DFT results

| formula | system | theory | Bader charge of the Fe atom [e] | total Bader charge of the ligands [e] | outward displacement of the Fe atom [Å] | length of the Fe atom's shortest bond to the surface [Å] | number of the Fe atom's remaining bonds to the surface |
|---|---|---|---|---|---|---|---|
| FeCl2(10-14) | top Fe atom (originally bonded to 5 Cl) carrying 2 CO, lateral cell area of 1.50 nm² | r²SCAN+rVV10 | 1.11 | -0.12 | 0.78 | 2.30 | 4 |